Computed values

r²SCAN gives monoclinic ordered Zr2Se0.5S0.5 in C2/m a unit-cell parameter a of 24.96 Å, a b-axis lattice constant of 3.481 Å, a c-axis lattice parameter of 6.033 Å, a density of 6.213 g/cm3, a mean NN distance of 2.695 Å and a lattice parameter β (conventional cell) of 103.9 °.
r²SCAN predicts that monoclinic ordered CaZn0.5Cd0.5P in Cm (superlattice, 1/1 stacking) has a heat of formation of -0.85 eV per atom.